{"formula": "tetragonal Ni₅MnP", "sg": "P4/mmm, no. 123", "xc": "MACE-MPA-0 (machine-learned potential)", "elastic constant C44 [GPa]": 95.76, "Hill-averaged Poisson ratio": 0.305, "polycrystalline longitudinal elastic wave velocity v_l [km s⁻¹]": 6.188, "S-wave velocity of the polycrystalline material [km s⁻¹]": 3.276, "θ_D^el [K]": 480.2}